Simulation summary

Within r2SCAN+rVV10, Mo2Sn3Se10 (space group C2/m) (remark: doubtful: the cells may differ in a second way, such as a distortion that only some of them made, so their differences needn't come from the stated change) is found to have an atomic volume of 25 Å³ per atom.